DFT results

| Formula | System | Method | Remark | Result |
|---|---|---|---|---|
| amorphous HfO2 on amorphous SiO2 | Si atom (bonded to 4 O at 1.61 to 1.66 Å; bonded to the added O; 0.9 Å into the amorphous SiO2 from the interface) at interstitial O (charge -2; 0.3 Å into the amorphous SiO2 from the interface) in a stack | r²SCAN ΔSCF on HSE06 geometries | atoms' shifts narrowly missed their lab check; one small model of the interface; includes a wider rearrangement of the stack; atoms move off their sites; the frozen core made Si's shifts 12% too large in test molecules | Si 2p chemical shift relative to the same atom in the absence of the defect -0.45 eV |
| Al<sub>2</sub>SiO<sub>5</sub>/GaN(0001) stack | added Si atom (bonded to 3 N at 1.70 to 1.71 Å; 1.4 Å into the GaN from the interface at the Ga face (0001) of GaN) at a Ga dangling bond (backed by three N) with Si in place of the Ga (charge +2; 1.4 Å into the GaN from the interface at the Ga face (0001) of GaN) in a stack | r²SCAN ΔSCF on HSE06 geometries | atoms' shifts narrowly missed their lab check; one small model of the interface; the frozen core made Si's shifts 12% too large in test molecules; includes this model's interface dipole | Si 2p chemical shift from the average binding energy in the bulk-like region of the amorphous Al<sub>2</sub>SiO<sub>5</sub> in the absence of the defect 1.04 eV |
| SiO2 on Si(110) | Si atom (bonded to 3 Si at 2.34 to 2.38 Å and 1 Sb at 2.62 Å; bonded to the added Sb; 1.0 Å into the Si from the interface) at a Si dangling bond (backed by two O and one Si) with Sb in place of the Si (charge 0; 1.7 Å into the amorphous SiO2 from the interface) in a stack | HSE06 ΔSCF | atoms' shifts narrowly missed their lab check; one small model of the interface; the frozen core made Si's shifts 12% too large in test molecules | Si 2p binding energy shift with respect to the average in the interior of defect-free silicon -0.21 eV |
| SiO<sub>2</sub> on the {0001} faces of 4H-SiC | Si atom (bonded to 3 O at 1.64 Å and 1 Si at 2.41 Å; 1.4 Å from the defect's centre; 2.6 Å into the amorphous SiO2 from the interface at the Si face (0001) of 4H-SiC) at an O vacancy (charge +2; 2.7 Å into the amorphous SiO2 from the interface at the Si face (0001) of 4H-SiC) in a stack | PBEsol ΔSCF on HSE06 geometries | atoms' shifts narrowly missed their lab check; one small model of the interface; the frozen core made Si's shifts 12% too large in test molecules; not converged with the cell's size | Si 2p chemical shift relative to the same atom in the absence of the defect -0.20 eV; Si 2p initial-state shift referenced to the same atom without the defect 0.23 eV |
| polar-oriented GaN with Si<sub>3</sub>N<sub>4</sub> overlayers | Si atom (bonded to 3 N at 1.75 to 1.85 Å and 2 Si at 2.28 to 2.47 Å; 1.3 Å from the defect's centre; 4.7 Å into the amorphous Si3N4 from the interface at the N face (000-1) of GaN) at an N vacancy (charge -1; 5.3 Å into the amorphous Si3N4 from the interface at the N face (000-1) of GaN) in a stack | PBEsol ΔSCF on HSE06 geometries | atoms' shifts narrowly missed their lab check; one small model of the interface; the frozen core made Si's shifts 12% too large in test molecules | Si 2p chemical shift relative to the same atom in the absence of the defect -1.53 eV; Si 2p initial-state shift referenced to the same atom without the defect -1.10 eV; Si 2p chemical shift due to final-state effects, relative to the same atom in the defect-free system -0.43 eV |
| polar-oriented Al<sub>0.25</sub>Ga<sub>0.75</sub>N with Si<sub>3</sub>N<sub>4</sub> overlayers | Si atom (bonded to 4 N at 1.69 to 1.81 Å; 1.7 Å from the defect's centre; 3.0 Å into the amorphous Si3N4 from the interface at the N face (000-1) of Al0.25Ga0.75N) at an N vacancy (charge +3; 4.0 Å into the amorphous Si3N4 from the interface at the N face (000-1) of Al0.25Ga0.75N) in a stack | PBEsol ΔSCF on HSE06 geometries | atoms' shifts narrowly missed their lab check; one small model of the interface; the frozen core made Si's shifts 12% too large in test molecules | Si 2p chemical shift relative to the same atom in the absence of the defect 1.95 eV; Si 2p initial-state shift referenced to the same atom without the defect 2.01 eV; Si 2p chemical shift due to final-state effects, relative to the same atom in the defect-free system -0.06 eV |
| beta-trisilicon tetranitride | silicon–silicon complex (Si<sub>N</sub>–Si<sub>N</sub>), charge -2, on the N site with 3 Si at 1.73 to 1.74 Å, atom: Si with 3 Si at 2.15 to 2.20 Å, part of the defect | r²SCAN ΔSCF | such values missed their lab check; the frozen core may make Si's shifts 10 to 20% too large | Si 2p BE shift vs. pristine crystal -5.72 eV; initial-state contribution to the Si 2p core-level shift relative to the perfect crystal -4.79 eV; final-state term of the Si 2p CLS (referenced to the defect-free bulk) -0.93 eV |
| Si<sub>3</sub>N<sub>4</sub>/Si(111) | Si atom (bonded to 3 N at 1.76 to 1.87 Å and 1 Si at 2.50 Å; 2.1 Å from the defect's centre; 1.1 Å into the amorphous Si3N4 from the interface) at an N vacancy (charge -1; 1.2 Å into the amorphous Si3N4 from the interface) in a stack | r²SCAN ΔSCF on HSE06 geometries | atoms' shifts narrowly missed their lab check; one small model of the interface; the frozen core made Si's shifts 12% too large in test molecules | Si 2p chemical shift relative to the same atom in the absence of the defect -2.03 eV |
| SiO<sub>2</sub>/Si<sub>3</sub>N<sub>4</sub> interface | Si atom (bonded to 3 N at 1.70 to 1.71 Å and 1 Sb at 2.62 Å; bonded to the added Sb; 4.7 Å into the amorphous Si3N4 from the other interface) at a Si dangling bond (backed by three N) with Sb in place of the Si (charge -2; 6.5 Å into the amorphous Si3N4 from the interface) in a stack | PBEsol ΔSCF on HSE06 geometries | atoms' shifts narrowly missed their lab check; one small model of the interface; the defect has rebonded away from its first site; the frozen core made Si's shifts 12% too large in test molecules | Si 2p chemical shift relative to the same atom in the absence of the defect -2.27 eV; Si 2p initial-state shift referenced to the same atom without the defect -1.79 eV; Si 2p chemical shift due to final-state effects, relative to the same atom in the defect-free system -0.48 eV |
| a-SiO<sub>2</sub>/1L-MoS<sub>2</sub> heterostructure | Si atom (bonded to 3 O at 1.61 to 1.63 Å and 1 Si at 2.42 Å; 1.4 Å from the defect's centre; 3.5 Å into the amorphous SiO2 from the interface) at an O vacancy (charge 0; 2.7 Å into the amorphous SiO2 from the interface) in a stack | r²SCAN ΔSCF on HSE06+D3(BJ) geometries | atoms' shifts narrowly missed their lab check; one small model of the interface; the frozen core made Si's shifts 12% too large in test molecules | Si 2p chemical shift from the average binding energy in the bulk-like region of the amorphous SiO<sub>2</sub> in the absence of the defect -0.66 eV |
| HfO<sub>2</sub>/Si(001) | Si atom (bonded to 1 O at 1.74 Å and 2 Si at 2.42 to 2.43 Å; 0.0 Å from the defect's centre; 0.1 Å into the Si from the interface) at a Si dangling bond (backed by two Si and one O) (charge -1; 0.1 Å into the Si from the interface) in a stack | HSE06 ΔSCF | atoms' shifts narrowly missed their lab check; one small model of the interface; the frozen core made Si's shifts 12% too large in test molecules | Si 2p binding energy shift with respect to the average in the interior of defect-free silicon -0.30 eV |
| Al<sub>2</sub>O<sub>3</sub>/Si(001) | Si atom (bonded to 2 O at 1.70 to 1.80 Å and 2 Si at 2.41 to 2.44 Å; 0.0 Å from the defect's centre; 0.1 Å into the Si from the interface) at a Si dangling bond (backed by two Si and one O) (charge +1; 0.1 Å into the Si from the interface) in a stack | HSE06 ΔSCF | atoms' shifts narrowly missed their lab check; one small model of the interface; the frozen core made Si's shifts 12% too large in test molecules | Si 2p chemical shift relative to the same atom in the absence of the defect 2.03 eV |